HSE06 run on CdZn₃Se₂STe (space group Cm) (remark: without LO-TO splitting) finished: highest phonon wavenumber at q = 0 (without LO–TO splitting) = 266 1/cm
PET-OMat-S (machine-learned potential) run on InGaPAs (space group Pmc2₁) finished: formation enthalpy = -0.29 eV atom⁻¹
r²SCAN run on ZnCuP (space group P-62m) finished: volume = 14.0 Å3/atom
HSE06+BSE run on β-cristobalite-type GeO₂ (space group I4̄2d), +2.4% uniaxial strain along [001], other dimensions held finished: binding energy Eb of the lowest-energy direct exciton = 1.180 eV, energy of the lowest optically active exciton = 4.739 eV, index of refraction at 589 nm (excitons included) = 1.691; vs expt.: unstrained GeO2 (quartz, P3121): refractive index = 1.735
HSE06 run on CsBr₂ (space group C2/m) finished: lowest zone-center optical phonon frequency (negative if imaginary) = 16.15 1/cm
WC run on MgC2 (space group P42/mnm), +1.6% biaxial strain in the (110) plane finished: theoretical Eg (direct) = 2.968 eV
PBEsol run on Cu₂AgZn (space group Pm) finished: formation enthalpy = 0.00 eV atom⁻¹
evGW@r²SCAN run on Tl3VO4 (space group Imm2), +1.5% uniaxial strain along [100], other dimensions held finished: theoretical Eg (direct) = 4.508 eV
PBEsol run on BeZn₂O₃ (space group Cmc2₁) finished: theoretical band gap = 2.08 eV
HSE06 run on IrPdO4 (space group Cmmm), +2.25% biaxial strain in the (001) plane, other dimensions held finished: theoretical band gap = 0.00 eV
PBEsol run on Y3Ag4InS8 (space group C2/m) finished: cell parameter a = 13.84 Å, unit cell dimension b = 7.966 Å, cell parameter along the c axis = 8.810 Å, D_calc = 4.343 g cm⁻³, mean distance to the closest neighbouring atom = 2.405 Å, lattice angle β of the conventional cell = 122.6 °
optB86b-vdW run on Lu₂AsBi (space group R3̄m) finished: formation enthalpy = -1.08 eV atom⁻¹